formula & symmetry & measured & functional & shear modulus of a randomly oriented polycrystal [GPa] & orientation-averaged Young's modulus [GPa] & orientation-averaged Poisson's ratio & elastic stiffness coefficient c$_{11}$ [GPa] & elastic stiffness coefficient c$_{12}$ [GPa] & elastic stiffness coefficient c$_{13}$ [GPa] \\
\hline
Cu$_2$Mg & Fd$\bar{3}$m, #227 & shear modulus = 36 GPa (Voigt average from measured stiffnesses), C11 = 123 GPa, C12 = 71.7 GPa & LDA & 45.5 & 121 & 0.328 & 163 & 93.7 & 93.7 \\